DFT results

Q: What does r2SCAN+rVV10 give for Fm-3m HfO2(111) on R-3m Ca2PI(0001)?
A: The separation work is 0.214 J/m², the minimum atom–atom distance between film and substrate is 3.07 Å and the interface dipole potential step ΔV is 0.452 eV.

Task: estimate the r2SCAN+rVV10 result for Fe(100) (Im-3m) grown on Sr2TiO4(001) (I4/mmm) (remark: this method failed a lab check: work of separation).
Answer: separation work 1.27 J/m²

Q: What does r2SCAN+rVV10 give for P21/c TaON(11-1) on F-43m CdTe(100)?
A: The separation work is 0.494 J/m², the minimum atom–atom distance between film and substrate is 2.33 Å and the interface dipole potential step ΔV is -0.401 eV.

Task: estimate the r2SCAN+rVV10 result for ErMg(100) (Pm-3m) grown on Hf3Al3C5(0001) (P63/mmc).
Answer: separation work 2.49 J/m², minimum atom–atom distance between film and substrate 2.81 Å and contact potential difference Φ(ErMg) − Φ(Hf3Al3C5) -0.186 eV

Task: estimate the r2SCAN+rVV10 result for Cu2CdGeSe4(103) (I-42m) grown on CuInSe2(103) (I-42d).
Answer: separation work 1.25 J/m², minimum atom–atom distance between film and substrate 2.38 Å and interface dipole potential step ΔV -0.358 eV

Q: What does r2SCAN+rVV10 give for Zr(10-11) (P63/mmc) grown on TaN(10-10) (P-6m2)?
A: The separation work is 3.88 J/m², the minimum atom–atom distance between film and substrate is 2.05 Å and the contact potential difference Φ(Zr) − Φ(TaN) is -1.57 eV.

Task: estimate the r2SCAN+rVV10 result for LuMg(111) (Pm-3m) grown on MoTe2(0001) (P63/mmc) (remark: this method failed a lab check: work of separation).
Answer: separation work 1.06 J/m²

Task: estimate the r2SCAN+rVV10 result for Tl(0001) (P63/mmc) grown on Cu(111) (Fm-3m), fit 3.
Answer: separation work 1.74 J/m², minimum atom–atom distance between film and substrate 2.60 Å and contact potential difference Φ(Tl) − Φ(Cu) -1.26 eV

Q: What does r2SCAN+rVV10 give for BiF3(010) (Pnma) grown on GeTe(100) (Fm-3m), fit 3?
A: The separation work is 0.324 J/m², the minimum atom–atom distance between film and substrate is 2.84 Å and the interface dipole potential step ΔV is 0.0724 eV.

Q: What does r2SCAN+rVV10 give for K2O(111) (Fm-3m) grown on La2SiO5(100) (P21/c)?
A: The separation work is 0.921 J/m², the minimum atom–atom distance between film and substrate is 2.28 Å and the interface dipole potential step ΔV is -2.17 eV.

Q: What does r2SCAN+rVV10 give for MnF2(110) (P42/mnm) grown on MgO(100) (Fm-3m)?
A: The separation work is 1.08 J/m², the minimum atom–atom distance between film and substrate is 1.95 Å and the interface dipole potential step ΔV is 1.57 eV.

Task: estimate the r2SCAN+rVV10 result for Fm-3m MnS(100) on Fm-3m SrCl2(111), fit 3.
Answer: separation work 0.274 J/m², minimum atom–atom distance between film and substrate 2.80 Å and interface dipole potential step ΔV 0.251 eV

Q: What does r2SCAN+rVV10 give for PbClF(001) (P4/nmm) grown on CdSnP2(100) (I-42d)?
A: The separation work is 0.404 J/m², the minimum atom–atom distance between film and substrate is 2.76 Å and the interface dipole potential step ΔV is 0.206 eV.

Q: What does r2SCAN+rVV10 give for Nb3Sn(100) (Pm-3n) grown on CaGeN2(001) (I-42d) (remark: this method failed a lab check: work of separation)?
A: The separation work is 3.37 J/m².

Task: estimate the r2SCAN+rVV10 result for R-3m Bi(01-12) on P213 RuSi(100) (remark: this method failed a lab check: work of separation).
Answer: separation work 1.84 J/m²

Task: estimate the r2SCAN+rVV10 result for NbN(100) (Fm-3m) grown on SrN2O6(100) (Pa-3) (remark: this method failed a lab check: work of separation).
Answer: separation work 1.93 J/m²

Task: estimate the r2SCAN+rVV10 result for CdCN2(01-12) (R-3m) grown on YF3(010) (Pnma).
Answer: separation work 0.565 J/m², minimum atom–atom distance between film and substrate 2.30 Å and interface dipole potential step ΔV -0.418 eV

Q: What does r2SCAN+rVV10 give for ZrSi2(001) (Cmcm) grown on AgScSe2(10-12) (P-3m1) (remark: this method failed a lab check: work of separation)?
A: The separation work is 1.17 J/m².

Q: What does r2SCAN+rVV10 give for F-43m ZnS(110) on P-31m BaSb2O6(10-11)?
A: The separation work is 0.734 J/m², the minimum atom–atom distance between film and substrate is 1.99 Å and the interface dipole potential step ΔV is 0.809 eV.

Q: What does r2SCAN+rVV10 give for LiC(101) (Immm) grown on CuGaS2(110) (I-42d), fit 3?
A: The separation work is 0.706 J/m², the minimum atom–atom distance between film and substrate is 1.99 Å and the interface dipole potential step ΔV is -1.97 eV.

Task: estimate the r2SCAN+rVV10 result for GeSe(001) (Pnma) grown on SrO(100) (Fm-3m).
Answer: separation work 0.806 J/m², minimum atom–atom distance between film and substrate 1.88 Å and interface dipole potential step ΔV 2.39 eV

Q: What does r2SCAN+rVV10 give for Nb3Ge(110) (Pm-3n) grown on ZrO2(110) (Pca21), fit 2 (remark: this method failed a lab check: work of separation)?
A: The separation work is 2.39 J/m².

Q: What does r2SCAN+rVV10 give for the Re(0001)/MgWO4(010) interface (remark: this method failed a lab check: a work of adhesion's change between two substrates)?
A: The ideal work of separation (W_sep) is 1.07 J/m², the min(W_sep, 2γ_metal) is 1.07 J/m² and the contact angle is 132 °.

Q: What does r2SCAN+rVV10 give for Mg4Nb2O9(0001) (P-3c1) grown on RuTe2(111) (Pa-3)?
A: The separation work is 0.529 J/m², the minimum atom–atom distance between film and substrate is 2.83 Å and the interface dipole potential step ΔV is 0.00415 eV.

Task: estimate the r2SCAN+rVV10 result for HfO2(100) (Pca21) grown on MnS(100) (Fm-3m).
Answer: separation work 1.61 J/m², minimum atom–atom distance between film and substrate 2.02 Å and interface dipole potential step ΔV 0.544 eV

Q: What does r2SCAN+rVV10 give for AgBr(111) (Fm-3m) grown on InSe(0001) (R3m)?
A: The separation work is 0.338 J/m², the minimum atom–atom distance between film and substrate is 2.64 Å and the interface dipole potential step ΔV is 1.53 eV.

Q: What does r2SCAN+rVV10 give for Ti2GaC(0001) (P63/mmc) grown on PtSi(100) (Pnma)?
A: The separation work is 4.42 J/m², the minimum atom–atom distance between film and substrate is 2.38 Å and the contact potential difference Φ(Ti2GaC) − Φ(PtSi) is -0.281 eV.

Q: What does r2SCAN+rVV10 give for Im-3m W(110) on P21/m ZrTe3(001)?
A: The separation work is 1.80 J/m², the minimum atom–atom distance between film and substrate is 2.77 Å and the contact potential difference Φ(W) − Φ(ZrTe3) is -0.142 eV.

Q: What does r2SCAN+rVV10 give for TiSi2(010) (Fddd) grown on SiC(110) (F-43m) (remark: this method failed a lab check: work of separation)?
A: The separation work is 2.94 J/m².

Q: What does r2SCAN+rVV10 give for La2O2S(0001) (P-3m1) grown on BaTe(100) (Fm-3m), fit 2?
A: The separation work is 0.490 J/m², the minimum atom–atom distance between film and substrate is 2.73 Å and the interface dipole potential step ΔV is -0.337 eV.

Q: What does r2SCAN+rVV10 give for GaN(100) (F-43m) grown on MgTa2O6(100) (P42/mnm), fit 2?
A: The separation work is 3.22 J/m², the minimum atom–atom distance between film and substrate is 1.86 Å and the interface dipole potential step ΔV is 0.848 eV.

Task: estimate the r2SCAN+rVV10 result for ZrNi3(0001) (P63/mmc) grown on YMg(111) (Pm-3m).
Answer: separation work 3.29 J/m², minimum atom–atom distance between film and substrate 2.65 Å and contact potential difference Φ(ZrNi3) − Φ(YMg) 1.89 eV